DFT results

With DFT-r2SCAN, we obtain for the (11-20) BaIrAlO6 surface (space group P312, #149) (10.1 Å thick layer) an ionization potential (IP) of 5.84 eV. Calculations on a nanosheet of Sn3S4Se2 (space group R3, #146) (3-layer-thick film) with LAK (remark: doubtful) yield an ionization potential (IP) of 6.28 eV. Calculations on the (100) surface of KLi2F3 (space group I4/mmm) (3.8 Å film) with DFT-r2SCAN yield an ionization potential (IP) of 7.53 eV. With GAM, we obtain for the (010) Na2PtS2 surface (space group Immm, #71) (9.9 Å thick layer) an ionization potential (IP) of 4.62 eV. As measured, CdSe (phase not stated) has an ionisation energy of 6.62 eV (single crystal, (110) face, 1x1 surface). With DFT-r2SCAN, we obtain for the (110) CdSe surface (space group P4_2/mnm, #136) (7.9 Å thick layer) an ionization potential (IP) of 6.27 eV. Calculations on the (11-20) surface of Li2SrSe2 (space group P-3m1) (12.9 Å film) with TPSS yield an ionization potential (IP) of 4.81 eV. With DFT-HSE06, we obtain for the (100) ordered Sn0.5Ge0.5Te surface (space group Fdd2, #43) (19.4 Å thick layer) an ionization potential (IP) of 4.68 eV. Calculations on the (100) Sr2MgSb2 surface (space group Cmc2_1, #36) (9.5 Å thick layer) with revTPSS yield an ionization potential (IP) of 3.67 eV. With MVS, we obtain for the (100) Li3NbO4 surface (space group I4/mmm, #139) (10.2 Å thick layer) an ionization potential (IP) of 6.61 eV. Calculations on the (11-20) KScSe2 surface (space group R3m, #160) (17.7 Å thick layer) with DFT-PBEsol yield an ionization potential (IP) of 4.36 eV. With HISS, we obtain for a sheet of RhTeBr (space group P3m1) (1 layer) (remark: doubtful) an ionization potential (IP) of 6.63 eV. Calculations on the (010) BaScAuSe3 surface (space group P2_1/m, #11) (10.2 Å thick layer) with DFT (LDA) yield an ionization potential (IP) of 5.14 eV.